{"formula": "Ca2InNb3O10", "sg": "P21/m", "xc": "DFT (r2SCAN)", "mean atomic volume [Å3/atom]": 14.1}
{"formula": "AgIn2AsSe2(001) slab", "sg": "I-4m2, #119", "xc": "r2SCAN+rVV10", "ionization potential (IP) [eV]": 5.34}